Computed values

r2SCAN+rVV10 predicts that a SnS-type SnSiSSe monolayer with Si and Se on top and Sn and S on the bottom (fixed-cell uniform switching path, s the path length in the coordinates of every atom) (remark: not checked against measurements) has an off-centre displacement of the metal atoms along the armchair axis at s = 1.87 Å of -0.38 Å, an off-centre displacement of the metal atoms along the armchair axis at s = 2.09 Å of -0.50 Å and an off-centre displacement of the metal atoms along the armchair axis at s = 2.29 Å of -0.63 Å.